Simulation summary

| Compound | Space group | System | Functional | Remark | Result |
|---|---|---|---|---|---|
| Mn2Ge | P63/mmc | dilute Ti impurity | r²SCAN | it replaces Mn | enthalpy of solution at saturation 0.40 eV; solute misfit volume 0.8 Å³ per solute atom; solute magnetic moment 0.6 μB |
| 1T-VS2 | P-3m1 | dilute O_S | r2SCAN+rVV10 | - | enthalpy of solution at saturation 0.49 eV; solute misfit volume -4.6 Å³ per solute atom |
| Hf2Ga | I4/mcm | dilute Mn impurity | r²SCAN | it replaces Ga | enthalpy of solution at saturation 0.49 eV; solute misfit volume -0.5 Å³ per solute atom; solute magnetic moment 3.2 μB |
| TiAl3 | I4/mmm | dilute As impurity | r²SCAN | it replaces Al | enthalpy of solution at saturation 0.87 eV; solute misfit volume -1.2 Å³ per solute atom |
| Ti5MoN6 | C2/m | dilute S impurity | r²SCAN | it replaces N | enthalpy of solution at saturation 2.93 eV; solute misfit volume 11.5 Å³ per solute atom |
| Ca4Ni3C5 | C2/m | dilute O_C | r²SCAN | - | enthalpy of solution at saturation 3.30 eV; solute misfit volume 0.4 Å³ per solute atom |
| WC-type WN | - | dilute Ni impurity | r²SCAN | it replaces W | enthalpy of solution at saturation -1.05 eV; solute misfit volume -1.7 Å³ per solute atom |
| ZrCuGe2 | P4/nmm | dilute Rh impurity | r²SCAN | it replaces Cu | enthalpy of solution at saturation 0.64 eV; solute misfit volume 3.5 Å³ per solute atom |
| SrCo2Ge2 | I4/mmm | dilute As impurity | r²SCAN | it replaces Ge | enthalpy of solution at saturation 0.40 eV; solute misfit volume 0.8 Å³ per solute atom |
| CdI2-type PdTe2 | - | dilute Sn impurity | r2SCAN+rVV10 | it replaces Te | enthalpy of solution at saturation 0.29 eV; solute misfit volume -3.0 Å³ per solute atom |
| WCo7 | P-6m2 | dilute Mn solute | r²SCAN | it replaces W | enthalpy of solution at saturation -0.22 eV; solute misfit volume 0.7 Å³ per solute atom; solute magnetic moment 3.3 μB |
| CaPt2 | P63/mmc | dilute Al impurity | r²SCAN | it replaces Pt | enthalpy of solution at saturation 0.14 eV; solute misfit volume -0.8 Å³ per solute atom |